Calculated properties

amorphous In-Ga mixed oxide with a molar In-to-Ga ratio of 1:1, In atom (neighbours O at 2.08, 2.13, 2.13, 2.17 and 2.26 Å; nearest metal Ga at 3.02 Å; 2.52 Å from the defect) at an O vacancy (charge +1; the missing O was bonded to 3 In and 1 Ga; nearest metals In at 2.1 Å, In at 2.2 Å, In at 2.5 Å, Ga at 3.2 Å and Ga at 3.2 Å) by r²SCAN (remark: not checked against measurements; a learned potential made the glass; this method's Ga and In couplings were 30 to 70% too small in two measured radicals; the isotropic part lacks core polarization; this form is never the stable one in HSE06) => isotropic ¹¹⁵In hyperfine coupling 310 MHz, principal ¹¹⁵In hyperfine value (smallest in size) 299 MHz, principal ¹¹⁵In hyperfine value (middle in size) 300 MHz, principal ¹¹⁵In hyperfine value (largest in size) 330 MHz
SiGe (F-43m) with P on 1.56% of the Si sites (3.7×10²⁰ cm⁻³), ordered alloy, periodic array of neutral dopants, at the undoped r2SCAN lattice by r²SCAN (remark: not checked against measurements) => change from spin-orbit coupling in the Fermi level's depth in the band (undoped host with as many electrons in rigid bands) 0.000 eV
aqueous equilibrium [WO3(OH)]⁻ + HF + H2O ⇌ [WO2F(OH)2(H2O)]⁻ by PBE0-D3(BJ)/SMD//B3LYP-D4 with 12 explicit outer waters (remark: not checked against measurements, and ωB97M-V/SMD's mean absolute error on binding constants is 1.8 log units) => log10 of the equilibrium constant at 25 °C 2.2
ZrO2:Er (Pca2₁, 6.25% cation-site substitution, 1.56% of O sites vacant for charge balance), (111)-oriented film, ε = +2% (biaxial), one Zr30Er2O63 special quasirandom structure, monodomain, x1 along the long cell axis, x3 along P referenced to fluorite by LDA (remark: not checked against measurements) => elastic constant C11 328 GPa, elastic constant C22 373 GPa, elastic constant C33 370 GPa, elastic constant C23 122 GPa, elastic constant C13 104 GPa, elastic constant C12 129 GPa
Zn-Ti co-doped h-BN-like GaN (12.5% Zn, 12.5% Ti of cation sites), constrained to be planar, zero stress, one Ga36Zn6Ti6N48 special quasirandom structure (SQS) by HSE06 on r2SCAN+rVV10 geometries (remark: not checked against measurements) => energy relative to the wurtzite phase 335.7 meV per formula unit
low-density amorphous structure of InGaZnO4 at 5.24 grams per cubic centimetre, O atom (bonded to 1 In, 1 Ga and 1 Zn; 3.48 Å from the defect) at interstitial H (charge -1; as a hydroxyl; nearest metals Ga at 2.5 Å, Ga at 2.7 Å, In at 2.7 Å, Ga at 3.3 Å and Zn at 3.3 Å) by LAK on r2SCAN geometries (remark: such values missed their lab check; a learned potential made the glass; metals trap two of the electrons, and in HSE06 such forms are almost never as stable as charge +1; includes a lasting rearrangement of the glass) => quadrupole coupling C_Q of ¹⁷O 4.93 MHz
NbC in Fm-3m, γ-line for a rigid shift of 1/6[-1-12] on the (111) plane by PBEsol on r2SCAN geometries (remark: not checked against measurements) => unstable stacking fault energy (relaxed only along the normal) 1697 mJ/m², fault energy after the whole slip (relaxed only along the normal) 792 mJ/m²
free-standing (101) slab of polar orthorhombic (Pca21) HfO2 with 8 cation layers, spontaneous polarization along c, positive termination gains 1 F⁻ and negative termination gains 1 H⁺, both per 36 Å² by r2SCAN+rVV10 (remark: not checked against measurements) => spacing between cation layers 1 and 2 (counted from the polarization's positive face) 1.654 Å, spacing between cation layers 2 and 3 (counted from the polarization's positive face) 1.829 Å, spacing between cation layers 3 and 4 (counted from the polarization's positive face) 1.813 Å, spacing between cation layers 4 and 5 (counted from the polarization's positive face) 1.822 Å, spacing between cation layers 5 and 6 (counted from the polarization's positive face) 1.780 Å, spacing between cation layers 6 and 7 (counted from the polarization's positive face) 1.911 Å
4H-SiC in P6_3mc, hydrogen interstitial neighboring a nitrogen interstitial, 4H polytype, charge +1, spin 1/2, about Cs symmetry, nucleus: Si with 1 N at 1.75 Å and 3 C at 1.84 to 1.88 Å, 1.75 Å from the atom with the most spin by r2SCAN on HSE06 geometries (remark: the isotropic part lacks core polarization) => isotropic ²⁹Si hyperfine coupling a 16.8 MHz, axial ²⁹Si hyperfine coupling b (A∥ = a + 2b) 0.37 MHz
(101) face of alpha-cristobalite SiO2 with 2.4 O-bound trimethylsilyl groups and 2.4 OH groups per square nanometre, C atom (in C4H12N2Sn, which has no bond to the surface; bonded to 3 H and N; one of 4 alike) of reacted Sn(NMe2)4 (split into C4H12N2Sn (with no bond to the surface), C2H6N (on Si) and C3H9N (with CH3 from the slab, with no bond to the surface)), at a coverage of 0.61/nm² by HSE06 ΔSCF on r2SCAN+rVV10 geometries (remark: its lab check passed, but had no case like this; one of several forms of this termination; other products may be lower) => core-level C 1s binding energy (from the vacuum level of the adsorbate-free surface, calibrated to one measured line) 289.90 eV
initially bare Ir(111), after adsorbing 11.8 Br per nm², reaction HBr(g) → Br(surface) + 1/2 H2(g), 0.76 nm² cell by rev-vdW-DF2//r2SCAN+rVV10 (remark: r2SCAN+rVV10 missed its lab check; a rebuilt layer, which a real surface needn't reach) => mean reaction energy (from zero up to this coverage) -0.65 eV
free pair of neutral germanium and tantalum atoms, lowest electronic state found, relative to the separated-atom limit by scalar-relativistic PBE0 (remark: not checked against measurements; lacks spin-orbit coupling, which matters here) => interaction energy (1.6 Å apart) 10.44 eV, interaction energy (1.8 Å apart) 2.283 eV, interaction energy (2 Å apart) -1.238 eV, interaction energy (2.2 Å apart) -2.395 eV
transition state of the gas-phase reaction Ru(cymene) + Si(OH)4 → RuH(OSi(OH)3)(cymene), singlet path; second reactant: a molecular model of a silanol, in a model with no Si-H; surface modeled: silica; cymene: p-cymene by ωB97X-D3(BJ) (remark: another of the model's groups binds in the highest saddle, which may lie too low) => H-O distance (breaking bond) 1.18 Å, H-O Mayer bond order (breaking bond) 0.48, Ru-H distance (forming bond) 1.73 Å, Ru-H Mayer bond order (forming bond) 0.48, Ru-O distance (forming bond) 2.25 Å, Ru-O Mayer bond order (forming bond) 0.27
CH3C* dissociation to CH2C* + H* on Ni-terminated δ-Ni2Si(100) (cell axes ordered b < a < c) by RPBE//rev-vdW-DF2 => activation barrier from the adsorbed reactant 0.50 eV
tetragonal MoSi2, silicon-site germanium by r²SCAN (remark: not checked against measurements) => lowest principal value of the elastic dipole (positive if it expands the crystal) 3.1 eV, middle principal value of the elastic dipole (positive if it expands the crystal) 3.1 eV, highest principal value of the elastic dipole (positive if it expands the crystal) 3.9 eV
cubic BN, nitrogen-site oxygen neighboring the boron vacancy, global-minimum configuration found for each charge state by r²SCAN (remark: not checked against measurements) => lowest principal value of the elastic dipole (positive if it expands the crystal) (charge -1, Fermi level at the valence band top) -2.6 eV, middle principal value of the elastic dipole (positive if it expands the crystal) (charge -1, Fermi level at the valence band top) 4.7 eV, highest principal value of the elastic dipole (positive if it expands the crystal) (charge -1, Fermi level at the valence band top) 5.5 eV
gas-phase dissociative electron attachment e⁻ + EtOH → CH3CHOH⁻ + H, parent molecule: ethanol by ωB97M-V//ωB97X-D3(BJ) (remark: not checked against measurements) => thermochemical threshold energy at 0 K 4.27 eV
C40 TaGe2, DFT-r2SCAN optimised crystal structure by HSE06 + Boltzmann transport with a constant mean free path (remark: not checked against measurements) => transverse orbital magnetoresistance Δρ/ρ (averaged over three axes, with field times mean free path at 100 T nm) 1.4 %, transverse orbital magnetoresistance Δρ/ρ (averaged over three axes, with field times mean free path at 1000 T nm) 40 %, longitudinal orbital magnetoresistance Δρ/ρ (averaged over three axes, with field times mean free path at 100 T nm) 0.58 %, longitudinal orbital magnetoresistance Δρ/ρ (averaged over three axes, with field times mean free path at 1000 T nm) 14 %
amorphous In-Ga-Zn-O (In:Ga:Zn = 5:1:3), In atom (bonded to 6 O; 3.91 Å from the defect) at an O vacancy holding two H (charge 0; as two H on metals; the missing O was bonded to 2 In and 1 Zn; nearest metals In at 2.1 Å, In at 2.1 Å, Zn at 2.2 Å, In at 3.2 Å and Zn at 3.2 Å) by r²SCAN (remark: not checked against measurements; a learned potential made the glass; with the core hole its sign may differ) => initial-state In 1s binding-energy shift (relative to its element's mean in the defect-free film) -0.07 eV, initial-state In 1s binding-energy shift (relative to the same atom without the defect) 0.01 eV
hydroxylated ZrO2(-111) in the monoclinic phase, with 4.5 bridging OH/nm², tricarbonyl(2,3-dimethylbutadiene)ruthenium adsorbed, 1.33 nm² surface unit cell by r2SCAN+rVV10 (remark: not checked against measurements) => molecular adsorption energy (negative if bound) -0.94 eV
amorphous phase of Si2N2O, one H2O molecule, at the bottleneck of one simulation cell, within a ring of 7 Si, 5 N and 2 O, centered 1.89 Å from the nearest atom of the unperturbed glass, shortest contact H···O 1.29 Å by transition-state theory on r2SCAN+rVV10 (remark: not checked against measurements; a learned potential made the glass; may hold only below about 10^2 Pa; for the intact gas, which may also react with the glass; uncertain by an order of magnitude or more; a real film may be far more permeable) => log10 of the permeability in mol/(m s Pa) (that cell's, dilute gas, 25 °C) -64.3
O interstitial in 4:2:3 (In:Ga:Zn) amorphous In-Ga-Zn oxide, charge -2, as an oxide ion, with O bonded to Zn at 1.88 Å, In at 2.10 Å, In at 2.18 Å by r²SCAN (remark: a learned potential made the glass) => highest harmonic wavenumber of the defect's atoms, with the host held 600 cm-1, Bader charge of that O -1.28 e
amorphous In-Zn mixed oxide with a molar In-to-Zn ratio of 1:1, O atom (bonded to 3 In and 1 Zn; to 3 In and 2 Zn without the defect; 3.57 Å from the defect) at interstitial H (charge -1; as a hydroxyl; nearest metals Zn at 2.3 Å, In at 2.5 Å, In at 2.6 Å, In at 2.8 Å and In at 2.8 Å) by HSE06 on r2SCAN geometries (remark: such values missed their lab check; a learned potential made the glass; metals trap two of the electrons, and in HSE06 such forms are almost never as stable as charge +1; includes a lasting rearrangement of the glass) => quadrupole coupling C_Q of ¹⁷O 2.78 MHz
an O vacancy with added H near the interface of amorphous Al2O3 on amorphous In3GaZn2O8, 0.6 Å into the amorphous In3GaZn2O8 from interface 2 by HSE (remark: one site in one model; the glass itself may hold the carrier; the passivant doesn't stay bonded at the defect; this method missed its lab check) => transition level above valence band of amorphous In3GaZn2O8 (+3/+1) 2.16 eV
gas-phase dissociation Te(iPr)F → Te(iPr) + F by ωB97M-V//ωB97X-D3(BJ) (remark: not checked against measurements; a structure keeps a stray imaginary mode) => bond dissociation energy at 0 K 3.57 eV
N in place of one Ta atom 3.3 Å below the N-terminated ε-TaN(10-11) surface, N relaxes off the site by r2SCAN+rVV10 on rescaled rev-vdW-DF2 geometries (remark: the same calculation in rev-vdW-DF2 missed its lab check on pure metals) => substitution energy (N taken from gaseous NH3 minus 3/2 H2, Ta returned to solid Ta) 6.27 eV
CdI2-type HfS2, sulfur-site fluorine by r2SCAN+rVV10 with HSE06 band edges + a hydrogenic model with r2SCAN's band mass (remark: this method missed its lab check) => transition level above valence band (+1/0) 1.83 eV, transition level below conduction band (+1/0) 0.02 eV
tetragonal (P42/nmc) ZrO2 with Ce on 25% of the cation sites, stress-free, one quasi-random Zr24Ce8O64 cell by HSE06 on r2SCAN+rVV10 geometries (remark: not checked against measurements) => calculated band gap (counting any defect levels) 3.95 eV
gaseous CS2, name: carbon disulfide by B2GP-PLYP-D3(BJ)//ωB97X-D3(BJ) => vertical ionization energy 10.15 eV, adiabatic ionization energy 10.12 eV
added hydrogen atom in amorphous WN, in one cell, at the highest saddle of the easiest endless path, with nearby atoms N 1.42, W 1.83, W 2.03 Å away, without zero-point energy by r²SCAN (remark: not checked against measurements; for H in metallic glasses such barriers are mostly above the measured ones; a learned potential made the glass) => activation energy of permeation (per atom, from H2 gas) 1.02 eV, activation energy of diffusion 1.33 eV
gas-phase ion-pair formation e⁻ + EtPO3H2 → CH3CH2PO2OH⁺ (rearranged) + H⁻ + e⁻, parent molecule: ethylphosphonic acid by ωB97M-V//ωB97X-D3(BJ) (remark: not checked against measurements) => thermochemical threshold energy at 0 K 11.43 eV
(100)-oriented Si0.5Ge0.5 (2×1 surface reconstruction, termination of 1 H/dimer atom), recoil ejection of SiH from the surface, kick 25° from the outward normal at a random open azimuth to the group SiH as a whole, which has 3 Si-Ge bonds to the surface and whose Si lies 1.47 Å below the highest atom, 1.22 nm² cell at 0 K, one trajectory after a recoil of 8.095 eV by r2SCAN molecular dynamics => kinetic energy of the SiH along the normal (at 138.88 fs) 0.23 eV, kinetic energy of the SiH along the normal (at 178.57 fs) 0.19 eV